Computed values

When B in an interstitial position in cubic CaF2 (No. 225) is calculated with DFT-r2SCAN (remark: the spin is unsure; a lower state may be missing), the no. of unpaired e⁻ (charge +3) is 0.0, the no. of unpaired e⁻ (charge +1) is 0.0, the no. of unpaired e⁻ (charge 0) is 1, the no. of unpaired e⁻ (charge -1) is 2, the no. of unpaired e⁻ (charge -3) is 2 and the B site-projected magnetic moment inside the PAW augmentation sphere, defect charge 0 is 0.38 μ_B.
We ran transition-state theory on rev-vdW-DF2//r2SCAN+rVV10 on the reaction [C6H5N]H* + HfCl4 → [C6H5N]HfCl3* + HCl at a full inhibitor layer of aniline (bound by aniline + OH* → C6H6N* + H2O; 2.3 per nm²) on hydroxylated ZrO2(-111) in the monoclinic phase, with 4.5 bridging OH/nm² (1.33 nm² periodic slab, gas held at 10 Pa) (remark: not checked against measurements; a higher saddle may lie on the way; from a constrained structure, not a true saddle; the true top may be higher; with estimated vibrations) and found that its log10 of the first-order rate constant for reaction of the adsorbed species, in s⁻¹, at 250 °C is 3.0.
We ran optB88-vdW//rev-vdW-DF2 on SiH3N(CH3)2 adsorbed on Ni-terminated δ-Ni2Si(100) (axes b < a < c) precovered with 1.3 iPr-amd per nm² (1.57 nm² cell, iPr-amd: N,N'-diisopropylacetamidinate) (remark: the same calculation in rev-vdW-DF2 missed its lab check on clean surfaces; the surface itself rearranges; the layer rearranges into a higher form than its reference, and a lower one may exist; an adsorbed state may be short-lived; it may split as it lands; the clean surface's cell may differ in width) and found that its shift in adsorption energy vs. the clean surface (positive if weaker) is 0.46 eV.
We ran r2SCAN+SOC on bct In (remark: not checked against measurements) and found that its e-ph coupling constant is 1.19, its electron–phonon transport coupling parameter λtr for current along a is 0.981, its λtr along the c axis is 1.13 and its Allen-Dynes logarithmic average phonon frequency is 4.83 meV. As measured, it has an electron–phonon coupling constant of 0.81.
We ran r2SCAN+rVV10 on wurtzite-structure AlN containing 16.7 at.% beryllium and 16.7 at.% titanium relative to total cations (cell and ions relaxed to zero stress, one Al32Be8Ti8N48 SQS cell, single ferroelectric domain) (remark: not checked against measurements) and found that its elastic stiffness coefficient c11 (Voigt notation) is 353 GPa, its elastic stiffness coefficient c12 (Voigt notation) is 142 GPa, its elastic stiffness coefficient c13 (Voigt notation) is 125 GPa, its elastic stiffness coefficient c33 (Voigt notation) is 267 GPa and its elastic stiffness coefficient c44 (Voigt notation) is 113 GPa.
We ran DFT-HSE06 on Ag in an interstitial position in α-Si3N4 (remark: a lower state may be missing; a charge may not be stable; this method missed its lab check on levels) and found that its zero-phonon line (ZPL) for hole capture at q = 0 is 4.89 eV, its Franck–Condon shift for hole capture at charge 0 is 0.84 eV, its mean energy of the phonons coupled to hole capture by a centre of charge 0 is 75 meV, its Huang–Rhys factor (lower bound) for hole capture in the 0 charge state is 11.3, its classical hole capture barrier from the configuration coordinate diagram (initial charge 0) is 4.84 eV and its vertical emission energy for radiative hole capture by the 0 state is 4.04 eV.
When an In atom (bonded to 5 O; 3.34 Å from the defect) at interstitial H (charge -1; as H on metal; nearest metals In at 1.9 Å, In at 1.9 Å, Ga at 2.5 Å, Ga at 2.6 Å and In at 3.2 Å) in amorphous ternary oxide containing indium and gallium in a mole ratio of 2 to 1 is calculated with LAK on r2SCAN geometries (remark: such values missed their lab check, which had only other elements; a learned potential made the glass; usually not the lowest form at this charge; includes a lasting rearrangement of the glass), the ¹¹⁵In nuclear quadrupole coupling constant (C_Q) is 127 MHz.
When a single gas-phase pair of neutral Mg and As atoms (lowest electronic state found, relative to the separated-atom limit) is calculated with scalar-relativistic CCSD(T) (remark: not checked against measurements), the two-body interaction energy at 2 Å separation is 0.939 eV and the two-body interaction energy at 2.4 Å separation is -0.239 eV.
When the gas-phase reaction AlH2(hmds) → AlH + SiMe3(NHSiMe3) (hmds: bis(trimethylsilyl)amido) is calculated with PBE0-D3(BJ), the magnitude of the imaginary frequency at the transition state is 1516 cm-1, the breaking Al-H bond length in the transition state is 1.668 Å, the breaking Al-N bond length in the transition state is 1.975 Å and the forming N-H bond length in the transition state is 1.457 Å.
We ran transition-state theory on optB88-vdW//r2SCAN+rVV10 (no better than guessing on published processes) on the initial uptake of (tert-butylimido)tris(dimethylamido)tantalum with no inhibitor on bare W(110) against amorphous Si3N4 having 4.3 NH2 and 4.3 NH sites per nm² (precursor pressure at the surface 10 Pa) (remark: r2SCAN+rVV10 missed its lab check on sticking probabilities; first steps on ideal surfaces, not a film's selectivity; one patch of a glass that a learned potential made; the slab has a lower form; this approach missed its lab check on selectivity; uptake on W(110) may be too high) and found that its decadic logarithm of the uptake rate ratio r(W(110))/r(Si3N4) at 150 °C is 0.0, its decadic logarithm of the uptake rate ratio r(W(110))/r(Si3N4) at 250 °C is 0.8 and its decadic logarithm of the uptake rate ratio r(W(110))/r(Si3N4) at 350 °C is 1.9.
When a Si atom (bonded to 3 O at 1.63 to 1.65 Å and 1 Si at 2.39 Å; 1.8 Å from the defect's centre; 0.1 Å into the amorphous SiO2 from the interface) at a Si vacancy (charge 0; 0.6 Å into the Si from the interface) in a stack of SiO2/Si(001) stack (structure 3) is calculated with DFT-HSE06 (remark: one small model of the interface; includes a wider rearrangement of the stack; atoms move off their sites), the IAO partial charge on Si in the ground state is 1.47 e.
When the reaction SiHF3* → SiHF2* + F* on Si-terminated C54-TiSi2(111) is calculated with harmonic transition-state theory on optB88-vdW//rev-vdW-DF2 (remark: the same calculation in rev-vdW-DF2 missed its lab check on barriers; a lower path, on which other bonds change too, may exist), the log10 of the backward rate constant in site⁻¹ s⁻¹ at 300 °C and unit coverages is 3.6 and the log10 of the fraction of gas-phase collisions with the surface that lead to reaction at 300 °C is -10.8.
We ran BEEF-vdW on rev-vdW-DF2 geometries on an ordered monolayer of the carboxylic acid C13H23F3O2 (R-COOH → RCOO* + ½ H2, R = 12,12,12-trifluorododecyl) on bare Mo(110) (remark: not checked against measurements; a small difference, which magnifies errors; at one density or more, a carboxylate has bent over, and binds through its carbon too) and found that its ΔE_rxn per additional molecule for a coverage change from 3.58 to 4.09 nm⁻² (exothermic if negative) is -1.6 eV and its ΔE_rxn per additional molecule for a coverage change from 4.09 to 4.77 nm⁻² (exothermic if negative) is -1.8 eV.
When the reaction O-H* + HfCl4 → O-HfCl3* + HCl at a full inhibitor layer of methanesulfonic acid (bound by MeSO3H + OH* → CH3SO3* + H2O; 4.2 per nm²), less one molecule per cell, on a-HfO2 (6.7 OH/nm²) (surface cell area 1.19 nm²) is calculated with r2SCAN+rVV10 (remark: one patch of a glass that a learned potential made; the reference layer relaxed to a lower form), the interatomic distance between the reacting hydrogen and chlorine atoms at the transition state is 1.31 Å, the interatomic distance between the reacting hafnium and oxygen atoms at the transition state is 2.03 Å, the minimum reacting O-H separation at the transition state among 3 is 0.97 Å, the rTS(O–H), longest of 3 reacting contacts is 3.92 Å and the interatomic distance between the reacting hafnium and chlorine atoms at the transition state is 2.81 Å.
We ran binary-encounter-Bethe (BEB) theory on Hartree-Fock orbitals with an ωB97M-V threshold on gaseous GeF2Br2 (name: dibromodifluorogermane) (remark: not checked against measurements) and found that its electron-impact TICS at 100 eV is 10.8 Å², its electron-impact TICS at 200 eV is 8.76 Å², its electron-impact TICS at 500 eV is 5.25 Å² and its electron-impact TICS at 1000 eV is 3.22 Å².
When W in an interstitial position in diamond cubic Si (No. 227) (charge +1, spin 1/2, about C3v symmetry, nucleus: Si with 4 Si at 2.35 to 2.36 Å, 6.09 Å from the atom with the most spin, mean of 6 alike) is calculated with PBEsol on HSE06 geometries (remark: sensitive to the k-mesh), the spin density integrated over the atom's Voronoi cell is 0.005 electrons.